{"formula": "Pd3FeAg2", "sg": "P4/mmm", "xc": "HSE06", "remark": "without LO-TO splitting", "highest phonon wavenumber at q = 0 (without LO–TO splitting) [cm-1]": 234}
{"formula": "Ti4InMgC2", "sg": "P-6m2", "xc": "r²SCAN", "mean density of states in a window of roughly ±0.2 eV centred on EF [states/eV per atom]": 0.529}
{"formula": "rhombohedral moly disulfide", "case": "under 2 GPa pressure", "xc": "rev-vdW-DF2", "lattice parameter a [angstrom]": 3.156, "lattice parameter c [angstrom]": 17.89, "D_calc [g cm⁻³]": 5.169, "mean nearest-neighbor separation [angstrom]": 2.403, "minimum first-shell coordination distance d_min of Mo [angstrom]": 2.403, "longest Mo bond length in the first coordination shell [angstrom]": 2.404, "lab value": "MoS2 (3R, R3m) at ambient pressure: a = 3.17, c = 18.38 Å, density 5.0098 g/cm³ (single crystal)"}
{"formula": "PtTeSe", "sg": "P3m1", "xc": "PBEsol", "remark": "doubtful: it relaxed to a cell whose proportions differ from the given one's by over 8%", "ρλ figure of merit for basal-plane transport [10⁻¹⁶ Ω m²]": 19.43, "product of resistivity and electron mean free path along the c direction [10⁻¹⁶ Ω m²]": 21.64}